When gaseous Ni(OH)(Me-amd) (name: (N,N'-dimethylacetamidinato)(hydroxo)nickel) is calculated with ωB97M-V without VV10//ωB97X-D3(BJ) (remark: not checked against measurements), the orientationally averaged static electronic polarizability is 14.6 Å³. We ran ωB97M-V without VV10//ωB97X-D3(BJ) on gaseous ScMe (name: methylscandium) (remark: not checked against measurements; spin-contaminated) and found that its orientationally averaged static electronic polarizability is 17.4 Å³. We ran ωB97M-V without VV10//ωB97X-D3(BJ) on gaseous Co(SiH3)(CO)3 (name: tricarbonyl(silyl)cobalt) (remark: not checked against measurements) and found that its orientationally averaged static electronic polarizability is 15.7 Å³. We ran ωB97M-V without VV10//ωB97X-D3(BJ) on gaseous BF(NH3) (name: amminefluoroboron) (remark: not checked against measurements) and found that its orientationally averaged static electronic polarizability is 5.41 Å³.